| compound | case | theory | remark | result |
|---|---|---|---|---|
| BaTiO3(100) [Amm2] deposited on Ca4Al6O13(100) [I-43m] | - | r²SCAN+rVV10 | - | ideal work of separation (W_sep) 1.61 J/m2; shortest nearest-neighbor distance across the interface 1.81 Å |
| AlInN2(110) [Pmc2_1] [wurtzite (10-10)] deposited on HfO2(10-1) [P2_1/c] | - | r²SCAN+rVV10 | - | ideal work of separation (W_sep) 2.43 J/m2; shortest nearest-neighbor distance across the interface 1.81 Å; interface dipole potential step ΔV -0.50 eV |
| crystalline Ru3Os on an a-Al2O3 substrate, interfacial oxygen 4.5 nm⁻² | - | r²SCAN with HSE06 band edges | a learned potential made the glass; doubtful | hole Schottky barrier 3.216 eV |
| VS2/1L-phosphorene | - | r²SCAN+rVV10 | - | unrelaxed work of adhesion 0.346 J/m2; vertical separation dz at the interface 3.255 Å; WF of the contact 5.668 eV; sheet-induced vacuum level shift -0.435 eV |
| Zr2Ag/GaN(10-10) | - | r²SCAN with HSE06 band edges | this method failed its lab check | electron Schottky barrier 0.84 eV; hole Schottky barrier 2.31 eV |
| Mo(110) [Im-3m] deposited on AgGaS2(110) [I-42d] | - | r²SCAN+rVV10 | this method failed a lab check: work of separation | ideal work of separation (W_sep) 2.74 J/m2 |
| MgS0.375Te0.625/InAs0.75Sb0.25 on InAs(110) | - | HSE06 + SOC | this method failed a lab check: barrier for electrons | conduction band step from MgS0.375Te0.625 to InAs0.75Sb0.25 -1.342 eV |
| In2Se3-oct on Cu2WS4 | - | r²SCAN+rVV10 with HSE06 band edges | this method failed a lab check: barrier for holes | valence band step from In2Se3-oct to Cu2WS4 0.502 eV |
| GaP(110) [F-43m] on an AlInP2(100) [P-4m2] [zincblende (110)] substrate | - | r²SCAN+rVV10 with HSE06 band edges | not checked against measurements | valence band step from AlInP2 to GaP 0.15 eV; conduction band step from AlInP2 to GaP 0.17 eV |
| P-3m1 Ca(OH)2(0001) on monolayer WS2 | - | r²SCAN+rVV10 | an idealized interface; this method failed its lab check | high-frequency (clamped-ion) inverse interface capacitance 8.8 m²/F; interface contribution to EOT (frozen ions) 3.0 Å |
| YNiSb(110) [F-43m] on a LaGaO3(001) [Pnma] substrate | - | r²SCAN+rVV10 with HSE06 band edges | - | valence band step from LaGaO3 to YNiSb 3.70 eV; conduction band step from LaGaO3 to YNiSb -1.40 eV |
| Y3Nb on amorphous ZrO2 | - | DFT (r2SCAN) | a learned potential made the glass | vacuum WF of the gate electrode with the dielectric removed 3.123 eV |
| a-Si0.7Ga0.3O1.85/GaN | - | dielectric-dependent PBE0 | a learned potential made the glass | theoretical band gap of the dielectric 8.057 eV |
| Al5C3N(0001) [P6_3/mmc] on an AlSb(111)B [F-43m] substrate | - | r²SCAN+rVV10 with HSE06 band edges | - | valence band step from AlSb to Al5C3N -1.88 eV; conduction band step from AlSb to Al5C3N -1.13 eV |
| crystalline Zr on amorphous HfSiO4 | - | DFT (r2SCAN) | a learned potential made the glass | vacuum WF of the gate electrode with the dielectric removed 3.851 eV; unrelaxed W_sep 2.803 J/m2 |
| F-43m GaN(100) on P-4m2 HgCdTe2(001) [zincblende (100)] | - | r²SCAN+rVV10 | - | ideal work of separation (W_sep) 1.81 J/m2; shortest nearest-neighbor distance across the interface 2.10 Å; interface dipole potential step ΔV 2.44 eV |
| PtSTe on MoTe2 | - | r²SCAN+rVV10 with HSE06 band edges | - | conduction band step from MoTe2 to PtSTe -0.048 eV |
| Hf3Rh5/GaAs(001) | - | DFT (r2SCAN) | - | interfacial energy σ 0.88 J/m2 |
| P63/mmc InSe(0001) on P-3m1 BaMg2P2(0001) | - | r²SCAN+rVV10 | - | ideal work of separation (W_sep) 0.33 J/m2; shortest nearest-neighbor distance across the interface 2.85 Å; interface dipole potential step ΔV 0.17 eV |
| P dopant on the interfacial As site of the TiN(001)/In0.5Ga0.5As(001) contact | 1.44 x 10^14 cm^-2 | DFT (r2SCAN) | an idealized interface; this method failed its lab check on Si and Ge | energy at the As site in bulk In0.5Ga0.5As relative to the main interface site 0.10 eV; energy at the As site in the seventh atomic layer of In0.5Ga0.5As relative to the main interface site 0.08 eV; E_rel (replacing As, In0.5Ga0.5As atomic layer 3, ref. main interface site) 0.00 eV; relative energy when substituting for As in the first In0.5Ga0.5As atomic layer (main interface site = 0) 0.24 eV |
| Pm-3m CuAu3(100) on Cmc21 SrBi2Ta2O9(100) | - | r²SCAN+rVV10 with HSE06 band edges | this method failed a lab check: a barrier's change between two metals on one substrate | electron Schottky barrier 0.78 eV; hole Schottky barrier 2.96 eV |
| CdTe(110) [F-43m] on an Er2O2Se(0001) [P-3m1] substrate | - | r²SCAN+rVV10 with HSE06 band edges | 4f levels left out | valence band step from Er2O2Se to CdTe -0.24 eV; conduction band step from Er2O2Se to CdTe -1.92 eV |
| substitutional Be on the In site at the Au(001)/InP(001) interface | 1.43 x 10^14 cm^-2 | hybrid DFT (HSE06) | an idealized interface; the same calculation in r2SCAN failed its lab check on Si and Ge | electron Schottky barrier height 0.97 eV; Schottky barrier height for holes 0.38 eV |
| PtGe2(010) [Pnnm] deposited on Au(100) [Fm-3m] | - | r²SCAN+rVV10 | - | ideal work of separation (W_sep) 2.27 J/m2; shortest nearest-neighbor distance across the interface 2.59 Å; Φ(PtGe2) − Φ(Au) -0.42 eV |